Computed values

## RuCl2(CO)2* dissociation into RuCl2(CO)* and CO* on I-precovered Ru(0001) (4.9 I/nm²), periodic surface cell of 1.02 square nanometres
optB88-vdW//rev-vdW-DF2 results
remark: the same calculation in rev-vdW-DF2 missed its lab check on clean surfaces' barriers; the barrier may be too low, as DFT didn't follow the whole path
activation energy from the adsorbed reactant: 0.79 eV
transition-state energy relative to the separately adsorbed products: 1.91 eV

## splitting of SiH3OC(CH3)(CHC(CH3)(O))* on Mo(110) into co-product adsorbates acetylacetonate (acac*) and SiH3*, acac: acetylacetonate
r2SCAN+rVV10//rev-vdW-DF2 results
remark: the same calculation in rev-vdW-DF2 missed its lab check; a lower, chelated state may have been missed; it probably has a faster way to split
activation energy from the adsorbed reactant: 0.22 eV